{"compound": "Ba3Sn2Bi2", "space_group": "No. 12", "method": "r²SCAN+rVV10", "average interband ε₂ between 800 and 2500 nm": 22}